Computed values

Compound; Symmetry; Case; Theory; Remark; Result
a-InGaZnO4 at a low density of 5.24 g/cm³; -; 24 Zn atoms, defect-free, melt-quenched sample 4; r2SCAN with semicore states; "such values missed their lab check; a learned potential made the glass"; "mean size of the quadrupole coupling C_Q of ⁶⁷Zn (over all) 25.4 MHz; mean size of the quadrupole coupling C_Q of ⁶⁷Zn (over the 21 bonded to 4 O) 22.5 MHz"
diamond-cubic Ge; Fd-3m; vacancy of Ge, net spin 2 μB at charge -2 and 1 μB at charge -3; HISS; "the spin is unsure; such values missed their lab check"; "emission width at 0 K (electron capture at charge -2) 0.09 eV; emission width at 0 K (hole capture at charge -3) 0.06 eV"